Simulation summary

* (311)-oriented diamond-cubic germanium surface, H-terminated 5.2 Å slab: PET-OMat-S (machine-learned potential) surface energy relative to the bulk and H2 molecules 0.376 J/m²
* gadolinium monosulfide (space group Fm-3m, #225), neutral sulfur monovacancy, 32-atom supercell: DFT (PBEsol) (remark: not the ground state; doubtful) net spin moment of the cell 109.2 μB
* ordered Ga$_{0.5}$Al$_{1.5}$O$_3$ (space group R3, #146), neutral gallium monovacancy, 40-atom supercell: revTPSS net spin moment of the cell 3 μB, largest spin moment on one atom 0.427 μB
* (100)-oriented NiCoHfSi$_2$ surface (space group I-4m2, #119), 3.7 Å thin film: DFT (LDA) work function 4.4 eV
* (11-20)-oriented ordered Al$_{0.5}$Ga$_{0.5}$N surface (space group P3m1, #156), 7.9 Å thin film: DFT (PBEsol) mean distance to the nearest neighbour 1.861 Å, distance between the film's outermost nuclei 6.399 Å, shortest distance between two atoms 1.796 Å
* CdAu$_3$ (space group Pm-3m, #221), neutral oxygen interstitial, Cd-rich environment, 32 atoms per supercell: MACE-MPA-0 (machine-learned potential) formation energy 0.3 eV
* PdNiInSb (space group Pmn21), (100) surface, 7.3 Å film: optB88-vdW density of states within about 0.2 eV of the Fermi level 0.444 states/eV per atom
* HfTiSe4 (space group P-3m1), V substituting for Ti, 1 in 4: PBE+D3(BJ) lattice constant a 3.593 Å, lattice constant c 11.88 Å, mean distance from the doped site to its 6 nearest neighbours 2.538 Å, change in volume per atom -0.831 %
* SnBiSbTe4 (space group R3m): DFT (LDA) formation energy -0.2 eV per atom
* (010)-oriented orthorhombic lead chloride surface, 4.5 Å thin film: HSE06@PBE ionization potential 7.9 eV
* Mo$_2$WS$_4$Se$_2$ (space group P3m1, #156), neutral selenium monovacancy (next to 3 Mo), 36-atom simulation cell, with respect to the elemental phases: vdW-DF (remark: doubtful: it includes the strain energy of another functional's geometry) formation energy 1.9 eV
* InBi$_2$SbTe$_6$, 2D form: DFT (PBEsol) (remark: doubtful) electron affinity 4.8 eV